DFT results

Q: What does rev-vdW-DF2//r²SCAN+rVV10 give for the reaction Hacac → C5H8O2* (in which the surface's Si-Si bond parts; Hacac = acetylacetone (enol)) on Si(100)-2×1:H, with a single H on every dimer atom (1.18 nm² cell) (remark: not checked against measurements)?
A: The adsorbed-product state energy with respect to the isolated reactants is -0.59 eV.

Q: What does rev-vdW-DF2//r²SCAN+rVV10 give for the reaction [C5H4N]* + MoO2Cl2 → Cl* + [C5H4N]MoO2Cl* at a full inhibitor layer of pyridine (bound by pyridine → C5H4N* + ½ H2; 4.5 per nm²), less one molecule per cell, on bare TiN(100) (1.78 nm² cell) (remark: not checked against measurements; in the adsorbed product the ligand only bridges to the surface)?
A: The adsorbed-product state energy with respect to the isolated reactants is -0.54 eV.

Q: What does RPBE//rev-vdW-DF2 give for the reaction Al(CH3)3Br* + TiBr3* → Al(CH3)2Br* + Ti(CH3)Br3* on the Al-terminated Al3Ti(110) surface (remark: this method puts whole depositions too far uphill; the program warned about an electronic state; an adsorbate has partly split)?
A: The ΔE_rxn (species adsorbed separately) is -0.19 eV.

Q: What does r²SCAN+rVV10//rev-vdW-DF2 give for the reaction MoOF3* → MoOF2* + F* on Mo(110) precovered with 10.7 O per nm² (1.12 nm² cell) (remark: this method puts whole depositions too far uphill; the layer rearranges into a higher form than its reference, and a lower one may exist; an adsorbed state may be short-lived; the layer has a lower arrangement that the search missed)?
A: The ΔE_rxn (species adsorbed separately) is -0.24 eV.

Task: estimate the rev-vdW-DF2//r²SCAN+rVV10 result for the etch step *Ti + *OH + HBr(g) → *Ti-Br + H2O(g) (HBr turning OH into H2O; once the site has reacted with 1 HBr) on clean (110) facet of rutile-structured TiO2 (1.15 nm² cell) (remark: not checked against measurements; sensitive to the slab's thickness).
Answer: ΔEr from isolated reactants to desorbed products 0.59 eV, E_rxn at the best site found, isolated reactants to isolated products 0.32 eV and energy of the adsorbed product state with respect to the separated reactants -1.08 eV

Q: What does r²SCAN+rVV10 give for the reaction MoOCl4 → MoCl4* + O* on bare Co(0001) (0.84 nm² cell) (remark: not checked against measurements; other bonds change too; the path was followed in a higher electronic state)?
A: The ΔEr for forming the adsorbed products from the non-interacting reactants, with the surface annealed is -4.20 eV.

Q: What does r²SCAN+rVV10 give for the ligand transfer O* + MoF6 → O-MoF5* + F*, which hands F to a top Ga atom (originally bonded to 3 O) on bare (010) surface of β-Ga2O3 (1.37 nm² cell) (remark: not checked against measurements; the surface is metastable, as it has a lower form)?
A: The energy of the product relative to the separated reactants is -2.71 eV.

Task: estimate the r²SCAN+rVV10 result for the reaction HfCp2Cl2 → Hf(C5H5)2Cl* + Cl* (HfCp2Cl2 = dichlorobis(cyclopentadienyl)hafnium) at a full inhibitor layer of aniline (bound by aniline → C6H6N* + ½ H2; 1.9 per nm²), less one molecule per cell, on bare ruthenium(0001) (1.57 nm² cell) (remark: not checked against measurements).
Answer: adsorbed-product state energy with respect to the isolated reactants -2.19 eV

Q: What does r²SCAN+rVV10 give for the etch step XeF2(g) → F (on 1 Al) + XeF (on 1 Al) (XeF2 breaking its Xe-F bond) on adsorbate-free Al(111) (1.10 nm² cell) (remark: not checked against measurements)?
A: The energy of the product relative to the separated reactants is -3.27 eV.

Task: estimate the rev-vdW-DF2 result for the reaction C6H6* → cyclo[CCHCHCHCHCH]* + H* on Si-terminated C54-TiSi2(111) (remark: not checked against measurements).
Answer: ΔE_rxn (species adsorbed separately) -0.01 eV

Q: What does rev-vdW-DF2 give for the step from cyclo[C(C)CHCHCHCH]* and O* (initial state) to cyclo[C(C)CCHCHCH]* and OH* (final state) on the Rh(111) facet (remark: not checked against measurements)?
A: The ΔE_rxn (species adsorbed separately) is 0.89 eV.

Q: What does rev-vdW-DF2//r²SCAN+rVV10 give for the reaction [C6H6N]* + HfCp2Cl2 → Cl* + [C6H6N]Hf(C5H5)2Cl (HfCp2Cl2 = dichlorobis(cyclopentadienyl)hafnium) at a full inhibitor layer of aniline (bound by aniline + OH* → C6H6N* + H2O; 4.2 per nm²), less one molecule per cell, on a-HfO2 (6.7 OH/nm²) (1.19 nm² cell) (remark: not checked against measurements; one patch of a glass that a learned potential made)?
A: The adsorbed-product state energy with respect to the isolated reactants is -0.74 eV and the overall energy change of reaction from isolated reactants to isolated products is 0.40 eV.

Q: What does r²SCAN+rVV10//rev-vdW-DF2 give for the reaction Al(CH3)3* → Al(CH3)2* + CH3* on Al-terminated θ-CuAl2(001) precovered with 2.2 acac per nm² (1.83 nm² cell, acac: acetylacetonate) (remark: this method puts whole depositions too far uphill; the surface itself rearranges; the layer rearranges into a higher form than its reference, and a lower one may exist; the layer has a lower arrangement that the search missed)?
A: The ΔE_rxn (species adsorbed separately) is -0.74 eV.

Q: What does RPBE//rev-vdW-DF2 give for the bond scission of adsorbed CHCHCHCHC that gives CHCCHCHC* and H* on nickel (111) (remark: not checked against measurements)?
A: The ΔE_rxn (species adsorbed separately) is -0.29 eV.

Q: What does rev-vdW-DF2//r²SCAN+rVV10 give for the reaction O-H* + AlMe2(OiPr) → O-AlMe(OiPr)* + CH4 (AlMe2(OiPr) = isopropoxodimethylaluminium) at a full inhibitor layer of acetic acid (bound by AcOH + OH* → C2H3O2* + H2O; 3.4 per nm²) on amorphous SiO2 with 4.1 OH per nm² (1.45 nm² cell) (remark: not checked against measurements; one patch of a glass that a learned potential made; the separated products may be too high; the slab has a lower form)?
A: The overall energy change of reaction from isolated reactants to isolated products is -2.21 eV.

Q: What does r²SCAN+rVV10//rev-vdW-DF2 give for the formation of Ta(CH3CH(CH2)CH3)Cl4* and Al(CH3CH(CH2)CH3)2Cl* from TaCl4* and Al(CH3CH(CH2)CH3)3Cl* on the Al-terminated (110) facet of Al3Ta (remark: this method puts whole depositions too far uphill; the program warned about an electronic state; a pose with a barely broken bond is lower)?
A: The ΔE_rxn (species adsorbed separately) is 0.30 eV.

Task: estimate the rev-vdW-DF2//r²SCAN+rVV10 result for the reaction O-H* + EtI → O-C2H5* + HI (EtI = iodoethane) on a-Al2O3 (7.2 OH/nm²) (1.11 nm² cell) (remark: not checked against measurements; one patch of a glass that a learned potential made; other bonds change too; the slab has a lower form).
Answer: adsorbed-product state energy with respect to the isolated reactants 0.21 eV, overall energy change of reaction from isolated reactants to isolated products 0.38 eV and energy cost of desorbing the volatile by-product 0.17 eV

Task: estimate the r²SCAN+rVV10 result for the reaction Si-O + NH3 → Si-NH2 + H-O of one molecule with one Si-O bond in amorphous Al2SiO5 (at one 1.66 Å bond picked as typical, with the attacked Si bonded to 4 O, and the leaving O to 1 Si and 2 Al at angles of 106° and 116° to the bond) (remark: this method missed its lab check on reaction energies; a learned potential made the glass; other bonds change too; the search is unsure in glasses with a metal; the attacked bond doesn't fully break).
Answer: reaction energy relative to the gas-phase molecule and the pristine glass (negative = exothermic) 1.24 eV

Task: estimate the optB88-vdW//rev-vdW-DF2 result for the reaction WOF4* + B* → WOF3* + BF* on W(110) (remark: this method puts whole depositions too far uphill).
Answer: ΔE_rxn (species adsorbed separately) -1.19 eV

Q: What does rev-vdW-DF2//r²SCAN+rVV10 give for the reaction Hacac → C5H7O2* + H* (by C-H scission; Hacac = acetylacetone (enol)) on disordered RuO2 layer on Ru(0001), with 3.8 OH per nm² (a model of ruthenium's native oxide) (1.57 nm² cell) (remark: not checked against measurements; its electronic state is in doubt; one patch of a glass that a learned potential made)?
A: The adsorbed-product state energy with respect to the isolated reactants is -0.75 eV.

Q: What does rev-vdW-DF2//r²SCAN+rVV10 give for the reaction SiH2Cl* → SiH2* + Cl* (decomposition of an adsorbed fragment; the group's Cl moves to a surface Si atom that is three or more bonds from its site, and its Si atom bonds to a surface Ge atom that is two bonds from its site) at the two atoms of one dimer (Si-SiH2Cl and Si-Cl) on otherwise clean 2×1 surface of fully strained Si0.5Ge0.5(001) on Si, in-plane strain −2.0% (2.36 nm² cell) (remark: not checked against measurements; a state with two lone dangling bonds may have a lower, spin-polarized form; one random arrangement of the alloy; the reference surface relaxed to a lower form)?
A: The net energy change on reaction, ΔE is 0.21 eV.

Task: estimate the RPBE//rev-vdW-DF2 result for the reaction cyclo[C(CH2CH3)(SiH3)CHCHCHCH]* → cyclo[C(CH2CH3)(SiH2)CHCHCHCH]* + H* on Si-terminated CoSi2(111) (remark: not checked against measurements).
Answer: ΔE_rxn (species adsorbed separately) -0.56 eV

Q: What does rev-vdW-DF2 on r²SCAN+rVV10 geometries give for the reaction Si-C + H2 → Si-H + H-C of one molecule with one Si-C bond in amorphous silicon oxycarbide with 9% C and no H (modelled as Si42C10O64) (at one 1.89 Å bond picked as typical, with the attacked Si bonded to 3 O and 1 C, and the leaving C to 4 Si at angles of 107°, 114° and 117° to the bond) (remark: the same calculation in r2SCAN+rVV10 missed its lab check on reaction energies; the glass is a bond-switching model)?
A: The reaction energy relative to the gas-phase molecule and the pristine glass (negative = exothermic) is 1.66 eV.

Task: estimate the optB88-vdW//rev-vdW-DF2 result for Al–Cl bond cleavage (Al(N(CH3)2)2Cl* → Al(N(CH3)2)2* + Cl*) on the Al termination of γ-TiAl(110) (remark: this method puts whole depositions too far uphill).
Answer: ΔE_rxn (species adsorbed separately) 0.37 eV